[DD-RSH-CAM] α-GeSe (Pnma), Ru on Ge's site (remark: a charge may not be stable): classical hole capture barrier from the configuration coordinate diagram (initial charge -1) = 0.25 eV